Calculated properties

LAK on r2SCAN geometries run on amorphous ternary oxide containing gallium and zinc in a mole ratio of 1 to 2, Zn atom (bonded to 4 O; 2.46 Å from the defect) at an O vacancy (charge 0; the missing O was bonded to 1 Ga and 3 Zn; nearest metals Zn at 1.4 Å, Ga at 1.7 Å, Zn at 2.5 Å, Zn at 2.7 Å and Zn at 2.8 Å) (remark: such values missed their lab check; a learned potential made the glass) finished: quadrupole coupling C_Q of ⁶⁷Zn = 39.4 MHz
r2SCAN meta-GGA run on amorphous ternary oxide containing gallium and zinc in a mole ratio of 1 to 5, Zn atom (bonded to 4 O; 2.98 Å from the defect) at an O vacancy (charge +2; the missing O was bonded to 2 Ga and 1 Zn; nearest metals Ga at 2.1 Å, Zn at 2.6 Å, Zn at 3.0 Å, Ga at 3.3 Å and Zn at 3.4 Å) (remark: such values missed their lab check; a learned potential made the glass; the sign means little, as η is near 1) finished: quadrupole coupling C_Q of ⁶⁷Zn = 8.1 MHz, field-gradient asymmetry η = 0.90
HSE06 on r2SCAN geometries run on amorphous oxide with a metal composition of In:Ga:Zn = 1:1:4, Zn atom (bonded to 6 O; to 5 O without the defect; 2.76 Å from the defect) at interstitial H (charge -1; as a hydroxyl; nearest metals Zn at 2.5 Å, Zn at 2.7 Å, Zn at 2.8 Å, Zn at 2.8 Å and Ga at 3.0 Å) (remark: such values missed their lab check; a learned potential made the glass; metals trap two of the electrons, and in HSE06 such forms are almost never as stable as charge +1) finished: quadrupole coupling C_Q of ⁶⁷Zn = 22.2 MHz
LAK on r2SCAN geometries run on amorphous ternary oxide containing indium and zinc in a mole ratio of 1 to 1, Zn atom (bonded to 4 O; 3.44 Å from the defect) at an O vacancy holding one H (charge -1; as H on metal; the missing O was bonded to 3 In; nearest metals In at 2.1 Å, In at 2.2 Å, In at 2.3 Å, Zn at 3.1 Å and Zn at 3.2 Å) (remark: such values missed their lab check; a learned potential made the glass; it may ionize in a larger cell; metals trap two of the electrons, and in HSE06 such forms are almost never as stable as charge +1) finished: quadrupole coupling C_Q of ⁶⁷Zn = 36.1 MHz
LAK on r2SCAN geometries run on amorphous oxide with a metal composition of In:Ga:Zn = 2:3:1, Zn atom (bonded to 4 O; 3.07 Å from the defect) at an O vacancy (charge 0; the missing O was bonded to 2 In and 1 Ga; nearest metals Ga at 1.5 Å, In at 1.7 Å, In at 2.5 Å, Ga at 2.8 Å and Zn at 3.1 Å) (remark: such values missed their lab check; a learned potential made the glass) finished: quadrupole coupling C_Q of ⁶⁷Zn = -21.5 MHz
HSE06 on r2SCAN geometries run on amorphous oxide with a metal composition of In:Ga:Zn = 5:1:6, Zn atom (bonded to 4 O and 1 H; to 5 O without the defect; 1.68 Å from the defect) at an O vacancy with one H 2.5 Å away (charge -1; as H on metal; the missing O was bonded to 2 In and 2 Zn; the metals nearest to the vacant site are In at 1.6 Å, In at 1.9 Å, In at 2.5 Å, Zn at 2.5 Å and Zn at 2.8 Å) (remark: such values missed their lab check; a learned potential made the glass; it may ionize in a larger cell; metals trap two of the electrons, and in HSE06 such forms are almost never as stable as charge +1; includes a lasting rearrangement of the glass) finished: quadrupole coupling C_Q of ⁶⁷Zn = 12.4 MHz
r2SCAN meta-GGA run on amorphous ternary oxide containing indium and zinc in a mole ratio of 1 to 3, Zn atom (bonded to 4 O; 3.94 Å from the defect) at interstitial H (charge -1; as H on metal; nearest metals Zn at 1.6 Å, Zn at 1.9 Å, In at 2.2 Å, Zn at 3.0 Å and Zn at 3.1 Å) (remark: such values missed their lab check; a learned potential made the glass; usually not the lowest form at this charge) finished: quadrupole coupling C_Q of ⁶⁷Zn = -16.6 MHz, field-gradient asymmetry η = 0.79
r2SCAN meta-GGA run on amorphous In-Ga-Zn oxide (In:Ga:Zn = 2:1:1), Zn atom (neighbours O at 1.94, 2.06 and 2.13 Å; H at 1.61 Å; nearest metal Zn at 2.83 Å; 1.61 Å from the defect) at an O vacancy with one H 2.1 Å away (charge -1; as H on metal; the missing O was bonded to 2 Ga and 1 Zn; the metals nearest to the vacant site are Ga at 1.6 Å, Zn at 1.9 Å, Ga at 1.9 Å, Ga at 2.7 Å and Zn at 3.4 Å) (remark: such values missed their lab check; a learned potential made the glass; it may ionize in a larger cell; metals trap two of the electrons, and in HSE06 such forms are almost never as stable as charge +1; the sign means little, as η is near 1) finished: quadrupole coupling C_Q of ⁶⁷Zn = -33.2 MHz, field-gradient asymmetry η = 0.93
LAK on r2SCAN geometries run on amorphous oxide with a metal composition of In:Ga:Zn = 1:1:2, Zn atom (bonded to 3 O; to 4 O without the defect; 1.72 Å from the defect) (the higher in coupling of 2 such) at an O vacancy (charge 0; the missing O was bonded to 1 Ga and 3 Zn; nearest metals Ga at 1.4 Å, Zn at 1.7 Å, Zn at 1.7 Å, Zn at 2.3 Å and Zn at 3.3 Å) (remark: such values missed their lab check; a learned potential made the glass) finished: quadrupole coupling C_Q of ⁶⁷Zn = 26.0 MHz
HSE06 on r2SCAN geometries run on amorphous ternary oxide containing gallium and zinc in a mole ratio of 1 to 1, Zn atom (bonded to 4 O; 2.43 Å from the defect) at interstitial H (charge +1; as a hydroxyl; nearest metals Zn at 2.4 Å, Ga at 2.4 Å, Zn at 2.4 Å, Ga at 2.6 Å and Zn at 3.0 Å) (remark: such values missed their lab check; a learned potential made the glass) finished: quadrupole coupling C_Q of ⁶⁷Zn = 32.2 MHz
r2SCAN meta-GGA run on amorphous In-Ga-Zn oxide (In:Ga:Zn = 1:3:6), Zn atom (bonded to 3 O and 1 H; to 3 O without the defect; 1.79 Å from the defect) at an O vacancy with one H 2.9 Å away (charge -1; as H on metal; the missing O was bonded to 1 Ga and 3 Zn; the metals nearest to the vacant site are Zn at 1.7 Å, Ga at 1.7 Å, Zn at 1.7 Å, Zn at 2.6 Å and Zn at 2.9 Å) (remark: such values missed their lab check; a learned potential made the glass; metals trap two of the electrons, and in HSE06 such forms are almost never as stable as charge +1) finished: quadrupole coupling C_Q of ⁶⁷Zn = -31.3 MHz, field-gradient asymmetry η = 0.25
r2SCAN meta-GGA run on amorphous ternary oxide containing indium and zinc in a mole ratio of 2 to 1, Zn atom (bonded to 4 O; to 5 O without the defect; 3.34 Å from the defect) at interstitial H (charge -1; as H on metal; nearest metals Zn at 1.7 Å, In at 2.1 Å, In at 3.0 Å, Zn at 3.3 Å and In at 3.9 Å) (remark: such values missed their lab check; a learned potential made the glass; usually not the lowest form at this charge) finished: quadrupole coupling C_Q of ⁶⁷Zn = 27.3 MHz, field-gradient asymmetry η = 0.50
HSE06 on r2SCAN geometries run on amorphous ternary oxide containing gallium and zinc in a mole ratio of 2 to 1, Zn atom (bonded to 4 O; 3.41 Å from the defect) at an O vacancy (charge +2; the missing O was bonded to 2 Ga and 1 Zn; nearest metals Zn at 2.2 Å, Ga at 2.9 Å, Ga at 3.4 Å, Ga at 3.4 Å and Zn at 3.4 Å) (remark: such values missed their lab check; a learned potential made the glass; includes a lasting rearrangement of the glass) finished: quadrupole coupling C_Q of ⁶⁷Zn = 22.7 MHz
LAK on r2SCAN geometries run on amorphous oxide with a metal composition of In:Ga:Zn = 2:1:3, Zn atom (bonded to 4 O; 3.48 Å from the defect) at an O vacancy (charge 0; the missing O was bonded to 3 In and 1 Zn; nearest metals Zn at 1.9 Å, In at 1.9 Å, In at 2.1 Å, In at 2.3 Å and Ga at 3.3 Å) (remark: such values missed their lab check; a learned potential made the glass) finished: quadrupole coupling C_Q of ⁶⁷Zn = 34.4 MHz
r2SCAN meta-GGA run on amorphous ternary oxide containing indium and zinc in a mole ratio of 1 to 5, Zn atom (bonded to 4 O at 1.92 to 1.98 Å), sample 4, generated by quenching, no defect introduced (remark: such values missed their lab check; a learned potential made the glass; the sign means little, as η is near 1) finished: quadrupole coupling C_Q of ⁶⁷Zn = 20.6 MHz, field-gradient asymmetry η = 0.90
r2SCAN meta-GGA run on amorphous oxide with a metal composition of In:Ga:Zn = 1:2:1, Zn atom (bonded to 3 O; 3.60 Å from the defect) at interstitial H (charge -1; as a hydroxyl; nearest metals Zn at 2.5 Å, Zn at 2.5 Å, Ga at 2.6 Å, Ga at 2.6 Å and Ga at 2.9 Å) (remark: such values missed their lab check; a learned potential made the glass; metals trap two of the electrons, and in HSE06 such forms are almost never as stable as charge +1; includes a lasting rearrangement of the glass) finished: quadrupole coupling C_Q of ⁶⁷Zn = 51.5 MHz, field-gradient asymmetry η = 0.35
LAK on r2SCAN geometries run on am-InGaZnO4, Zn atom (bonded to 4 O; 3.81 Å from the defect) at an O vacancy with one H 2.6 Å away (charge -1; as H on metal; the missing O was bonded to 1 In, 1 Ga and 1 Zn; the metals nearest to the vacant site are In at 1.5 Å, Ga at 1.6 Å, Ga at 2.6 Å, Ga at 3.5 Å and Ga at 3.6 Å) (remark: such values missed their lab check; a learned potential made the glass; the structure isn't a minimum in HSE06; metals trap two of the electrons, and in HSE06 such forms are almost never as stable as charge +1) finished: quadrupole coupling C_Q of ⁶⁷Zn = -28.0 MHz
LAK on r2SCAN geometries run on amorphous ternary oxide containing indium and zinc in a mole ratio of 5 to 1, Zn atom (bonded to 4 O; 3.11 Å from the defect) at an O vacancy holding one H (charge +1; as H on metal; the missing O was bonded to 3 In; nearest metals In at 2.0 Å, In at 2.0 Å, In at 2.2 Å, Zn at 3.3 Å and In at 3.6 Å) (remark: such values missed their lab check; a learned potential made the glass) finished: quadrupole coupling C_Q of ⁶⁷Zn = 13.5 MHz
LAK on r2SCAN geometries run on amorphous In-Ga-Zn oxide (In:Ga:Zn = 1:4:1), Zn atom (bonded to 4 O; 2.31 Å from the defect) at an O vacancy (charge 0; the missing O was bonded to 1 In, 1 Ga and 1 Zn; nearest metals In at 2.3 Å, Zn at 2.3 Å, Ga at 2.6 Å, Ga at 2.6 Å and Zn at 3.2 Å) (remark: such values missed their lab check; a learned potential made the glass; it may ionize in a larger cell; includes a lasting rearrangement of the glass; the sign means little, as η is near 1) finished: quadrupole coupling C_Q of ⁶⁷Zn = 16.0 MHz
HSE06 on r2SCAN geometries run on amorphous ternary oxide containing indium and zinc in a mole ratio of 1 to 2, Zn atom (bonded to 4 O at 1.90 to 2.12 Å), sample 7, generated by quenching, no defect introduced (remark: such values missed their lab check; a learned potential made the glass) finished: quadrupole coupling C_Q of ⁶⁷Zn = 26.9 MHz